Computed values

compound	symmetry	functional	average volume per atom [Å³ per atom]
Ca3ScRhO6	R-3c	r2SCAN meta-GGA	12.1